Compound  Space group  Theory  Wavenumber of the highest-lying longitudinal polar phonon [cm-1]
K2CrH2F8  P21/c, No. 14  r2SCAN+U and HSE06  3096